Q: What does r2SCAN give for KSrNb2O6 [P4/mmm] (remark: 53% if the elements aren't told apart)?
A: The area fraction of the dominant facet family in the Wulff shape is 43 %.

Q: What does r2SCAN+rVV10 give for Ag13Ga2 [No. 2] (remark: 51% if the elements aren't told apart)?
A: The area fraction of the dominant facet family in the Wulff shape is 14 %.

Q: What does r2SCAN give for Mo3Si3W2 [No. 72] (remark: 26% if the elements aren't told apart)?
A: The area fraction of the dominant facet family in the Wulff shape is 15 %.

Q: What does r2SCAN+rVV10 give for Li6PbTl [No. 166] (remark: 34% if the elements aren't told apart)?
A: The area fraction of the dominant facet family in the Wulff shape is 24 %.

Task: estimate the r2SCAN result for Mn7Zr6 [No. 12] (remark: 34% if the elements aren't told apart).
Answer: area fraction of the dominant facet family in the Wulff shape 13 %

Task: estimate the r2SCAN result for FeLa4Ni3O12 [No. 2] (remark: 48% if the elements aren't told apart).
Answer: area fraction of the dominant facet family in the Wulff shape 18 %

Q: What does r2SCAN give for Ti5Re4Zn [R-3m] (remark: 41% if the elements aren't told apart)?
A: The area fraction of the dominant facet family in the Wulff shape is 25.9 %.

Q: What does r2SCAN give for Hf4NO [No. 14] (remark: 33% if the elements aren't told apart)?
A: The area fraction of the dominant facet family in the Wulff shape is 26 %.

Task: estimate the r2SCAN result for CHfZr [No. 12] (remark: 67% if the elements aren't told apart).
Answer: area fraction of the dominant facet family in the Wulff shape 46 %

Q: What does r2SCAN give for Fe8Ga [No. 148] (remark: 34% if the elements aren't told apart)?
A: The area fraction of the dominant facet family in the Wulff shape is 18 %.

Task: estimate the r2SCAN result for MnFeGa2 [Pmmm] (remark: 84% if the elements aren't told apart).
Answer: area fraction of the dominant facet family in the Wulff shape 44 %

Q: What does r2SCAN+rVV10 give for BiIn4Te3 [I4/mmm] (remark: 50% if the elements aren't told apart)?
A: The area fraction of the dominant facet family in the Wulff shape is 26 %.

Task: estimate the r2SCAN result for LuNi10Th [No. 47] (remark: 39% if the elements aren't told apart).
Answer: area fraction of the dominant facet family in the Wulff shape 27 %

Task: estimate the r2SCAN+rVV10 result for Ag5Cd7La [No. 44] (remark: 26% if the elements aren't told apart).
Answer: area fraction of the dominant facet family in the Wulff shape 13 %

Task: estimate the r2SCAN+rVV10 result for AsS4Sc5 [No. 12] (remark: 100% if the elements aren't told apart).
Answer: area fraction of the dominant facet family in the Wulff shape 67 %

Task: estimate the r2SCAN result for HfTa3Si2 [Fmm2] (face: (1 1 0)) (remark: 59% if the elements aren't told apart).
Answer: area fraction of the dominant facet family in the Wulff shape 32 %

Task: estimate the r2SCAN result for UCu4Si2 [Pnnm] (remark: 36% if the elements aren't told apart).
Answer: area fraction of the dominant facet family in the Wulff shape 23 %

Q: What does r2SCAN give for Ti6VGa5 [P2/m] (remark: 67% if the elements aren't told apart)?
A: The area fraction of the dominant facet family in the Wulff shape is 28 %.

Task: estimate the r2SCAN+D4 result for SiSe [Cmc21].
Answer: area fraction of the dominant facet family in the Wulff shape 70 %, area-weighted mean surface energy from the Wulff construction 0.27 J m⁻² and nanoparticle formation energy (size 5 nm) -0.252 eV/atom

Task: estimate the r2SCAN result for Ta5Co [C2/m] (remark: 62% if the elements aren't told apart).
Answer: area fraction of the dominant facet family in the Wulff shape 20 %

Q: What does r2SCAN+U+rVV10 give for ZnMnCl4 [R-3m] (face: (0 0 1))?
A: The area fraction of the dominant facet family in the Wulff shape is 45 %, the Wulff shape flatness is 2.777, the elongation of the equilibrium crystal shape is 1, the sphericity of the Wulff shape is 0.80 and the A({001})/A_total from the Wulff construction is 45 %.

Task: estimate the r2SCAN result for TiTa4S10 [P-1].
Answer: area fraction of the dominant facet family in the Wulff shape 82 %, Wulff shape flatness 7.63 and elongation of the equilibrium crystal shape 1.26

Task: estimate the r2SCAN result for La3As2Se [Immm] (remark: 99% if the elements aren't told apart).
Answer: area fraction of the dominant facet family in the Wulff shape 65 %

Task: estimate the r2SCAN+rVV10 result for Cu2Ga2S3Te [No. 5].
Answer: area fraction of the dominant facet family in the Wulff shape 26 %